Computed values

* surface reaction Si3H8* → SiH3SiH2SiH2* + H* on the Si-terminated MnP-type RhSi(011) surface (axes b < a < c): harmonic transition-state theory on r²SCAN+rVV10//rev-vdW-DF2 (remark: the same calculation in rev-vdW-DF2 missed its lab check on barriers; it probably has a faster way to split; no saddle, as the path falls straight to the products) log10 k_fwd (s⁻¹) at 200 °C 11.1, log10 k_fwd (s⁻¹) at 300 °C 11.5, log10 k_fwd (s⁻¹) at 400 °C 11.8, log10 of the backward rate constant in site⁻¹ s⁻¹ at 300 °C and unit coverages 1.1, log10 of the reaction probability per incident gas molecule at 300 °C 0.0
* amorphous SiO2 bearing 4.1 OH groups per square nanometer, surface O atom (bonded to Si, and to Mo of the adsorbate; accepting 2 H bonds from O; 0.4 Å below the adsorbate-free surface's top heavy atom) beside reacted Mo(NMe2)4 (turned into C8H25MoN4 (with H from the slab, on O)), adsorption density 0.69 nm⁻²: r²SCAN+rVV10 (remark: one small patch, and a learned potential made the glass; the surface is metastable, as it has a lower form; other products may be lower) O–Si bond length 1.59 Å, O–Mo(ads) bond length 2.37 Å, length of the shortest hydrogen bond accepted from O (H to acceptor) 1.50 Å
* the gas-phase dissociation GeCl(OMe)⁻ → Ge(OMe)⁻ + Cl: ωB97M-V//ωB97X-D3(BJ) (remark: not checked against measurements) dissociation energy at 0 K 4.47 eV
* titanium disilicide (Fddd, No. 70), free-standing (001) nanofilm (thickness 1.49 nm), a < b < c, 7 atomic layers thick, T = 300 K, transport along [1-10]: RPBE on rescaled r²SCAN geometries (remark: not checked against measurements) width-normalised ballistic conductance for a chemical potential shift of -0.2 eV 8.83 G₀/nm, width-normalised ballistic conductance for a chemical potential shift of -0.1 eV 7.42 G₀/nm, width-normalised ballistic conductance for a chemical potential shift of +0.1 eV 8.08 G₀/nm, width-normalised ballistic conductance for a chemical potential shift of +0.2 eV 10.4 G₀/nm